Computed values

Formula	Space group	Case	Method	Remark	Surface energy [J/m²]
MgO3Zn2	Pmn21, No. 31	(010) facet, 9.6-Å-thick slab	rigid-ion Morse (force field)	-	1.31
Sb2SiZn	I-42d, No. 122	(110) facet, 12.8-Å-thick slab	optB88-vdW	doubtful: it includes the strain energy of another functional's geometry	0.64
In2Ni	Fddd, No. 70	(010) facet, 9.4-Å-thick slab	GGA-PBEsol	-	0.91
GaNb	I41/amd, No. 141	(101) facet, 10.7-Å-thick slab	HSE06 hybrid DFT	doubtful: it includes the strain energy of another functional's geometry	2.49
RhAgTe4	P2/m	(100) surface, 10.2 Å film	SevenNet-0 (machine-learned potential)	-	0.09
FeB-type zirconium monogermanide	-	(001) facet, 10.7-Å-thick slab	HSEsol	doubtful: it includes the strain energy of another functional's geometry	1.62
Fe3As	P63/mmc	(10-10) surface, 4.3 Å film	r2SCAN meta-GGA	-	1.06
Al2Ni	I4/mmm, No. 139	(100) facet, 6.0-Å-thick slab	EAM (force field)	-	1.37
IrO6Sc2	P42/mnm, No. 136	(001) facet, 4.7-Å-thick slab	HSEsol+SOC	doubtful: it includes the strain energy of another functional's geometry	1.73
Au2NiZn2	C2/m, No. 12	(001) facet, 15.9-Å-thick slab	GGA-PBEsol	-	0.94
Al6CoGa2	P-62m, No. 189	(10-10) facet, 17.8-Å-thick slab	DFT-LDA	doubtful: it includes the strain energy of another functional's geometry	1.11
FeIrSi2Y	I-4m2, No. 119	(100) facet, 4.0-Å-thick slab	GGA-PBEsol	-	2.29
Co3Ni	Pmmn, No. 59	(100) facet, 4.0-Å-thick slab	DFT-LDA	doubtful: it includes the strain energy of another functional's geometry	2.69
KMnSb	P4/nmm	(100) surface, 4.5 Å film	MACE-MPA-0 (machine-learned potential)	not the ground state	0.43
BaIn2Te4	P4/nbm	(101) surface, 13.6 Å film	DFT-LDA	doubtful: it includes the strain energy of another functional's geometry	0.49
Ta2Ru5As	Pbam	(100) surface, 10.8 Å film	GGA-PBEsol	-	2.90
CSc5	R-3m, No. 166	(11-20) facet, 6.5-Å-thick slab	GGA-PBEsol	-	1.54
TaTi	Cmmm, No. 65	(100) facet, 9.3-Å-thick slab	r2SCAN+SOC	doubtful: it includes the strain energy of another functional's geometry	2.22
AgCuLa2	P4/mmm, No. 123	(110) facet, 7.9-Å-thick slab	GGA-PBEsol	-	0.93
HfCu4Zn4	I4/mmm	(100) surface, 16.8 Å film	PET-OMat-S (machine-learned potential)	-	1.35
AgCu3	R-3m, No. 166	(11-20) facet, 4.0-Å-thick slab	r2SCAN meta-GGA	-	1.44
Ag2Al5Ni	R3m, No. 160	(11-20) facet, 7.1-Å-thick slab	PET-OMat-S (machine-learned potential)	doubtful: the cells may differ in a second way, such as a distortion that only some of them made, so their differences needn't come from the stated change	0.97
PuRh3	Pm-3m, No. 221	(111) facet, 6.8-Å-thick slab	HSE06 hybrid DFT	doubtful: it includes the strain energy of another functional's geometry	1.34
LiCo6Ge6	P6/mmm	(10-11) surface, 11.2 Å film	SOGGA	doubtful: it includes the strain energy of another functional's geometry	2.00
calcium triphosphide	C2/m, No. 12	(110) facet, 10.6-Å-thick slab	GGA-PBEsol	-	0.94
InPtY2	P4/mmm, No. 123	(110) facet, 5.0-Å-thick slab	r2SCAN+SOC	-	0.96
Hg3S2Se	P3m1	(11-20) surface, 8.4 Å film	r2SCAN meta-GGA	doubtful: the cells may differ in a second way, such as a distortion that only some of them made, so their differences needn't come from the stated change	0.18
CrRh5	P-62m, No. 189	(10-10) facet, 16.0-Å-thick slab	r2SCAN meta-GGA	-	2.87
CSi8Sn	R3m, No. 160	(11-20) facet, 3.8-Å-thick slab	PET-MAD-S 1.6 (machine-learned potential)	-	0.77
TiMo8	C2/m	(100) surface, 6.0 Å film	DFT-LDA	doubtful: it includes the strain energy of another functional's geometry	3.66
S2Sc3Se	Immm, No. 71	(100) facet, 7.4-Å-thick slab	r2SCAN meta-GGA	-	1.04
Ta5W	Cmmm, No. 65	(010) facet, 20.8-Å-thick slab	BEEF-vdW	doubtful: it includes the strain energy of another functional's geometry	2.60